Calculations on In$_{4}$TeSe$_{2}$S (P3m1) (uniaxial strain ∥ [1$\bar{1}$00]: -1.2%) with PBE+D3(BJ) yield a lattice parameter a of 4.039 angstrom, a lattice parameter c of 16.70 angstrom, a crystallographic density D$_{x}$ of 5.428 g/cm³, an average nearest-neighbor distance of 2.673 angstrom, a minimum first-shell coordination distance d$_{min}$ of S of 2.576 angstrom and a longest center-to-vertex distance in the S coordination polyhedron of 2.586 angstrom.